formula & symmetry & theory & average interband ε₂ between 800 and 2500 nm \\
\hline
CuIn$_{2}$Te$_{4}$ & C2/m, No. 12 & r²SCAN+rVV10 & 10 \\
Hf$_{2}$Pt$_{3}$ & I4/mmm, No. 139 & r²SCAN & 20 \\
YIrBN & P4/nmm, No. 129 & r²SCAN & 20 \\
HfZrZn$_{2}$Ga$_{2}$ & P-3m1, No. 164 & r²SCAN & 21 \\
V$_{3}$RhIr$_{2}$ & P4/mmm, No. 123 & r²SCAN & 30 \\
La$_{2}$Ir$_{2}$Cu & C2/c, No. 15 & r²SCAN & 31 \\
Hf$_{2}$C & P-3m1, No. 164 & r²SCAN & 21 \\
RuAg2Zn5 & I4/mmm & r²SCAN & 32 \\
FrRu2O8 & R-3m & r²SCAN & 0.00 \\
Ca$_{2}$Zn$_{17}$ & R-3m, No. 166 & r²SCAN & 57 \\
YMg$_{3}$Pd$_{12}$ & P4/mmm, No. 123 & r²SCAN & 31 \\
La$_{2}$Pd$_{2}$Pb & P4/mbm, No. 127 & r²SCAN & 33 \\
Y2AuAs & Cmcm & r²SCAN & 13 \\
DyPtGe$_{2}$ & Immm, No. 71 & r²SCAN & 22 \\
RhPdAuSn & Pmmm, No. 47 & r²SCAN & 53 \\
La$_{2}$RhPt$_{3}$Sb$_{4}$ & P-4m2, No. 115 & r²SCAN & 30 \\
DyAl$_{3}$ & P6$_{3}$/mmc, No. 194 & r²SCAN & 40 \\
MoCrSi$_{4}$ & C2/m, No. 12 & r²SCAN & 6.5 \\
Zr$_{2}$RhAs & Amm2, No. 38 & r²SCAN & 33 \\
La$_{2}$Zn$_{3}$GaAl$_{4}$ & P-4m2, No. 115 & r²SCAN & 39 \\
CaAgGa$_{2}$ & Pnma, No. 62 & r²SCAN & 22 \\
MgZrCu2 & P63/mmc & r²SCAN & 30 \\
NbPd$_{2}$Pt & Pmmn, No. 59 & r²SCAN & 31 \\
Mn$_{2}$Ni & I4$_{1}$/amd, No. 141 & r²SCAN & 30 \\